Computed values

According to rev-vdW-DF2, C2H4 adsorbed on W(110) (remark: this method missed its lab check on binding energies) has a harmonic free energy of adsorption at 10 Pa and 200 °C of -0.69 eV, a harmonic free energy of adsorption at 10 Pa and 300 °C of -0.43 eV and a harmonic free energy of adsorption at 10 Pa and 400 °C of -0.17 eV.

At the rev-vdW-DF2//r²SCAN+rVV10 level, the reaction Hf(CH3CN)2* + 4 Cl* → Hf vacancy + HfCl4(CH3CN)2(g) at a top Hf atom (originally bonded to 4 O and 3 Cl) on Cl-terminated (-111) surface of monoclinic HfO2 with 9.2 Cl atoms per nm² (A = 1.31 nm² per surface cell) (remark: not checked against measurements; a state may be metastable; includes the strain of a crowded layer; may include a rearrangement of the surface) shows a desorption energy (E_des) of the etch product of 1.72 eV.

At the RPBE-D3//r²SCAN+rVV10 level, adsorbed CHF3 on an isolated S-deficient MoS2 monolayer, one out of every 16 upper-face S atoms being absent (molecular adsorbate, areal density 0.72 nm⁻²) (remark: not checked against measurements) shows an E_ads (negative for stable adsorption) of -0.18 eV.

According to HISS, a Si dangling bond (backed by three Si, a centre of the Pb family) near the interface of Si4O5N2 on (001)-oriented Si (0.9 Å into the Si from interface 1, total charge +1, reaction: among the atoms of Si-H + H in a bond of the channel, a step that breaks Si-H and Si-H and forms Si-Si and H-H) (remark: one path at one site in one model; the H2 is bound to the site; the end differs between HSE06 and r2SCAN; the same calculation in HSE06 missed its lab check) has a product-state energy referenced to the neutral dangling bond alone, gaseous H2 and a hole at the valence band edge of Si of 0.09 eV.

According to HSE06+rVV10 on r²SCAN+rVV10 geometries, one Mn atom on free-standing monolayer h-BN with a single B vacancy, at 6% biaxial tension (where it lands, in a periodic sheet of 71 atoms) has a HOMO level, with the atom-side vacuum level as zero of -6.31 eV and a LUMO energy relative to the vacuum level on the atom's side of -3.81 eV.

According to HISS, a Si dangling bond (backed by two Ge and one O) with Sb in place of the Si near the interface of HfO2/SiO2 on Si0.75Ge0.25(001) strained to Si (in Si0.75Ge0.25, 0.4 Å from interface 4 (lower (001) face of Si0.75Ge0.25, against SiO2)) (remark: one site in one model; not checked against measurements) has a passivation reaction energy (negative if exothermic) exchanging atoms with rhombohedral Sb and Si (Fermi level at mid-gap of Si0.75Ge0.25) of -0.02 eV.

According to r²SCAN+rVV10, the reaction [C6H14Si]H* + RuO4 → [C6H14Si]ORuO2(OH)* at a full inhibitor layer of butyl(dimethylamino)dimethylsilane (bound by SiMe2(nBu)(NMe2) + H* → SiC6H15* + C2H7N; 0.7 per nm²) on methylated amorphous SiO2 as a model for SiOCH, with 2.8 Si–CH3 nm⁻² and 1.4 OH nm⁻² (slab cell with a surface area of 1.45 nm²) (remark: one patch of a glass that a learned potential made; the slab may have a lower form) has a TS bond length of the reacting H–O pair of 1.15 angstrom, a TS bond length of the reacting C–O pair of 2.62 angstrom and a TS bond length of the reacting C–H pair of 1.43 angstrom.

At the r²SCAN on r²SCAN+rVV10 geometries level, a slab model of the orthorhombic Pca21 Hf0.5Zr0.5O2 (100) surface (free-standing, 6 cation layers) (polar along c, Hf and Zr ordered in alternate layers, after adsorption of 2 HF on each face of the 26 Å² cell) (remark: not checked against measurements) shows a surface energy (mean of both faces, relative to the crystal and free HF at 0 K) of -0.9 J m⁻², an energy with respect to the bulk monoclinic (P21/c) phase and isolated HF at 0 K of -191.2 meV per cation, an E(parent bulk) − E(monoclinic P21/c bulk) of 54.6 meV per cation and a total-energy change on adsorption per HF added to the pristine slab (negative if stabilizing) of -2.012 eV.